Computed values

Formula, Space group, Method, Result, experimental value
MnFeIr4, P4/mmm, DFT (r2SCAN), crystal density 17.83 g/cm³; E_hull (compound itself excluded from the hull) 58 meV/atom; E_coh 6.24 eV atom⁻¹; N(E_F) 0.71 per eV per atom, -
Ta2MoH2, C2, DFT (PBEsol), crystal density 13.70 g/cm³; N(E_F) 0.32 per eV per atom, -
rhombohedral NdAl3(BO3)4, -, DFT (r2SCAN), crystal density 4.16 g/cm³; E_hull (compound itself excluded from the hull) -13 meV/atom, "density = 4.15 g/cm³ (huntite, from lattice constants)"
La2GeF2, P-3m1, r2SCAN+rVV10, crystal density 5.82 g/cm³; E_coh 5.66 eV atom⁻¹, -